Simulation summary

rutile SnO2, +1.5% biaxial strain in the (001) plane by DFT-PBEsol => m_h* (harmonic average over directions) 1.430 m_0, strain energy 4.513 meV atom⁻¹, mean in-plane normal stress in the tension-positive convention 4.089 GPa
RbLaS2 (rubidium lanthanum sulfide) in R-3m by DFT (LDA) => m_h* (harmonic average over directions) 0.714 m_0
Al4As3P in P-43m by WC => m_h* (harmonic average over directions) 0.257 m_0
MgZnSe2 (magnesium zinc selenide) in P3m1 by DFT-PBEsol => m_h* (harmonic average over directions) 0.334 m_0, isotropic shear modulus μ (Hill approximation) 18.99 GPa, Hill-averaged Young's modulus 51.11 GPa, C11 82.38 GPa, C12 43.80 GPa